Computed values

We ran PBE0-D3(BJ)//ωB97X-D3(BJ) on the gas-phase dissociative electron attachment e⁻ + Al(CH2tBu)Cl2 → Al(CH2tBu)Cl⁻ + Cl (remark: not checked against measurements) and found that its thermochemical reaction threshold ΔE(0 K) is 3.51 eV.

We ran ωB97M-V//ωB97X-D3(BJ) on the gas-phase ion-pair formation e⁻ + GaMe2(OMe) → GaMe2⁺ + OCH3⁻ + e⁻ (remark: not checked against measurements) and found that its thermochemical reaction threshold ΔE(0 K) is 8.44 eV.

We ran PBE0-D3(BJ)//ωB97X-D3(BJ) on the gas-phase dissociative ionization e⁻ + WF5(OiPr) → WF4(OiPr)⁺ + F + 2 e⁻ (remark: not checked against measurements) and found that its thermochemical reaction threshold ΔE(0 K) is 12.42 eV.

When the gas-phase dissociative ionization e⁻ + C6HF5 → C6HF4⁺ (SMILES Fc1[c]cc(F)c(F)c1F) + F + 2 e⁻ (parent molecule: pentafluorobenzene) is calculated with ωB97M-V//ωB97X-D3(BJ), the thermochemical reaction threshold ΔE(0 K) is 14.83 eV.

We ran PBE0-D3(BJ)//ωB97X-D3(BJ) on electron-impact ion-pair formation from gas-phase HfF(OH)2 giving Hf(OH)2⁺ and F⁻ (remark: not checked against measurements) and found that its thermochemical reaction threshold ΔE(0 K) is 9.87 eV.

When the gas-phase dissociative ionization e⁻ + SnMe3(OiPr) → SnMe3⁺ + OiPr + 2 e⁻ is calculated with PBE0-D3(BJ)//ωB97X-D3(BJ) (remark: not checked against measurements), the thermochemical reaction threshold ΔE(0 K) is 9.68 eV.

When the gas-phase dissociative ionization e⁻ + GeH2(NH2)2 → GeH2(NH2) + NH2⁺ + 2 e⁻ is calculated with ωB97M-V//ωB97X-D3(BJ) (remark: not checked against measurements), the thermochemical reaction threshold ΔE(0 K) is 14.68 eV.

When the gas-phase dissociative ionization e⁻ + Cr(PF3) → Cr + PF3⁺ + 2 e⁻ is calculated with PBE0-D3(BJ)//ωB97X-D3(BJ) (remark: not checked against measurements), the thermochemical reaction threshold ΔE(0 K) is 11.29 eV.

When the reaction TaHCl3(g) + e⁻ → TaCl3(g) + H⁻(g) is calculated with r²SCAN-D4//ωB97X-D3(BJ) (remark: not checked against measurements; a ground state's spin is unsure), the thermochemical reaction threshold ΔE(0 K) is 2.13 eV.

We ran B2GP-PLYP-D3(BJ)//ωB97X-D3(BJ) on dissociative electron attachment to gas-phase WHF3 yielding WHF2⁻ + F (remark: not checked against measurements; a ground state's spin is unsure) and found that its thermochemical reaction threshold ΔE(0 K) is 4.42 eV.

When SiH3⁻ formation from P(SiH3)2 by gas-phase DEA with loss of neutral P(SiH3) is calculated with CCSD(T)//ωB97X-D3(BJ) (remark: not checked against measurements), the thermochemical reaction threshold ΔE(0 K) is 1.48 eV.

When the reaction InHI(g) + e⁻ → InI(g) + H⁻(g) is calculated with B2GP-PLYP-D3(BJ)//ωB97X-D3(BJ) (remark: not checked against measurements), the thermochemical reaction threshold ΔE(0 K) is 0.20 eV.

We ran CCSD(T)//ωB97X-D3(BJ) on the reaction ScOBr(g) + e⁻ → ScO(g) + Br⁻(g) (remark: not checked against measurements; some of this molecule's thresholds have a large triples correction) and found that its thermochemical reaction threshold ΔE(0 K) is 0.88 eV.

We ran r²SCAN-D4//ωB97X-D3(BJ) on the gas-phase dissociative ionization e⁻ + Zr(MeCp)Me(OMe) → Zr(MeCp)(OMe)⁺ + CH3 + 2 e⁻ (remark: not checked against measurements) and found that its thermochemical reaction threshold ΔE(0 K) is 8.49 eV.

When the gas-phase dissociative electron attachment e⁻ + WOCl4(PMe3) → WOCl4⁻ + PMe3 is calculated with PBE0-D3(BJ)//ωB97X-D3(BJ) (remark: not checked against measurements), the thermochemical reaction threshold ΔE(0 K) is -2.42 eV.

We ran ωB97M-V//ωB97X-D3(BJ) on the gas-phase dissociative electron attachment e⁻ + GeH3(NEt2) → GeH3⁻ + NEt2 (remark: not checked against measurements) and found that its thermochemical reaction threshold ΔE(0 K) is 1.29 eV.

We ran PBE0-D3(BJ)//ωB97X-D3(BJ) on the gas-phase ion-pair formation e⁻ + AlMe2(StBu) → AlMe(StBu)⁺ + CH3⁻ + e⁻ (remark: not checked against measurements) and found that its thermochemical reaction threshold ΔE(0 K) is 9.42 eV.

When the gas-phase ion-pair formation e⁻ + AsMe2 → AsMe⁺ + CH3⁻ + e⁻ is calculated with CCSD(T)//ωB97X-D3(BJ) (remark: not checked against measurements), the thermochemical reaction threshold ΔE(0 K) is 11.04 eV.

When electron-impact ion-pair formation from gas-phase GaBr3(C2H4) giving GaBr2(C2H4)⁺ and Br⁻ is calculated with PBE0-D3(BJ)//ωB97X-D3(BJ) (remark: not checked against measurements), the thermochemical reaction threshold ΔE(0 K) is 7.17 eV.

When the ionizing electron–GeH3(SiH3) collision producing GeH3 + SiH3⁺ + 2e in the gas phase is calculated with CCSD(T)//ωB97X-D3(BJ) (remark: not checked against measurements), the thermochemical reaction threshold ΔE(0 K) is 11.20 eV.

We ran ωB97M-V//ωB97X-D3(BJ) on electron-impact ion-pair formation from gas-phase SiHCl2I giving SiHClI⁺ and Cl⁻ (remark: not checked against measurements) and found that its thermochemical reaction threshold ΔE(0 K) is 8.56 eV.

We ran B2GP-PLYP-D3(BJ)//ωB97X-D3(BJ) on the gas-phase dissociative ionization e⁻ + HfCpMe2 → HfMe2⁺ + Cp + 2 e⁻ (remark: not checked against measurements) and found that its thermochemical reaction threshold ΔE(0 K) is 10.91 eV.

We ran r²SCAN-D4//ωB97X-D3(BJ) on the gas-phase dissociative electron attachment e⁻ + AlMe2(nBu) → AlMe2 + nBu⁻ (remark: not checked against measurements) and found that its thermochemical reaction threshold ΔE(0 K) is 3.24 eV.

When dissociative ionization of gas-phase S(O)H2 by electron impact to give S(O)H⁺ + H + 2e⁻ is calculated with PBE0-D3(BJ)//ωB97X-D3(BJ) (remark: not checked against measurements), the thermochemical reaction threshold ΔE(0 K) is 12.52 eV.

When the gas-phase dissociative electron attachment e⁻ + HfCl3(StBu) → HfCl2(StBu)⁻ + Cl is calculated with r²SCAN-D4//ωB97X-D3(BJ) (remark: not checked against measurements; a ground state's spin is unsure), the thermochemical reaction threshold ΔE(0 K) is 4.23 eV.

We ran r²SCAN-D4//ωB97X-D3(BJ) on the gas-phase dissociative ionization e⁻ + SiH3Me → SiH2Me + H⁺ + 2 e⁻ (remark: not checked against measurements) and found that its thermochemical reaction threshold ΔE(0 K) is 17.35 eV.

When the gas-phase dissociative electron attachment e⁻ + AlH(vinyl) → AlH⁻ + C2H3 is calculated with ωB97M-V//ωB97X-D3(BJ) (remark: not checked against measurements), the thermochemical reaction threshold ΔE(0 K) is 2.14 eV.

When the gas-phase dissociative ionization e⁻ + W(CO)4(CNMe) → W(CO)4⁺ + CNMe + 2 e⁻ (CNMe: methyl isocyanide) is calculated with r²SCAN-D4//ωB97X-D3(BJ) (remark: not checked against measurements), the thermochemical reaction threshold ΔE(0 K) is 10.64 eV.

When the reaction AlCl(NH3)(g) + e⁻ → Al(NH3)(g) + Cl⁻(g) is calculated with B2GP-PLYP-D3(BJ)//ωB97X-D3(BJ) (remark: not checked against measurements; a structure keeps a stray imaginary mode), the thermochemical reaction threshold ΔE(0 K) is 1.60 eV.

We ran ωB97M-V//ωB97X-D3(BJ) on the EI fragmentation CCl + e⁻ → Cl⁺ + C + 2e⁻ in the gas phase (remark: not checked against measurements) and found that its thermochemical reaction threshold ΔE(0 K) is 17.17 eV.

When the reaction OsOF4(g) + e⁻ → OsOF3(g) + F⁻(g) is calculated with PBE0-D3(BJ)//ωB97X-D3(BJ) (remark: not checked against measurements), the thermochemical reaction threshold ΔE(0 K) is 0.43 eV.

When dissociative ionization of gas-phase TaI3 by electron impact to give TaI2⁺ + I + 2e⁻ is calculated with PBE0-D3(BJ)//ωB97X-D3(BJ) (remark: not checked against measurements; includes a large, rough spin-orbit shift; a ground state's spin is unsure), the thermochemical reaction threshold ΔE(0 K) is 10.72 eV.